crystal	case	method	remark	result
Cl-terminated monoclinic HfO2(-111) (2.3 terminal and 6.9 bridging Cl nm⁻²)	reaction Cl* + Hf(NMe2)4 → NMe2* + HfCl(NMe2)3 (Hf(NMe2)4 = tetrakis(dimethylamido)hafnium), 1.31 nm² cell	r2SCAN+rVV10	this method missed its lab check on barriers; a lower path may exist; includes the strain of a crowded layer	activation energy from the adsorbed state 1.40 eV; apparent activation energy relative to the separated reactants 0.67 eV
bare TiN(100)	reaction [C4H9S]* + GaCl3 → Cl* + [C4H9S]GaCl2 at a full inhibitor layer of butanethiol (bound by BuSH → C4H9S* + ½ H2; 5.6 per nm²), 1.78 nm² cell, gas at 10 Pa	transition-state theory on optB88-vdW//r2SCAN+rVV10	not checked against measurements; in the adsorbed product the ligand only bridges to the surface; other bonds change too; the reference layer relaxed to a lower form; with estimated vibrations	Arrhenius activation energy of the gaseous product's desorption step, 250 °C 1.14 eV; log10 k in s⁻¹ for the product desorption step at 250 °C 8.6
Cu (111), bare	reaction Ru(PhEt)(Et-chd) → Ru(Et-chd)* + PhEt* (Ru(PhEt)(Et-chd) = (1-ethyl-1,4-cyclohexadiene)(ethylbenzene)ruthenium), 1.48 nm² cell	RPBE//r2SCAN+rVV10	not checked against measurements	E(adsorbed products) − E(separated reactants) 0.94 eV
Ru (0001), bare	reaction Si(OH)(OtBu)3 → C12H27O4Si* + H* (by O-H scission; Si(OH)(OtBu)3 = tris(tert-butoxy)(hydroxy)silane) at a full inhibitor layer of butanethiol (bound by BuSH → C4H9S* + ½ H2; 5.7 per nm²), 1.57 nm² cell	rev-vdW-DF2//r2SCAN+rVV10	not checked against measurements; a surface atom is drawn up, over an unknown barrier; from a constrained structure, not a true saddle	apparent activation energy relative to the separated reactants 7.07 eV; activation energy from the adsorbed state 7.70 eV; ETS(inhibited) − ETS(uninhibited), each at its best site 7.93 eV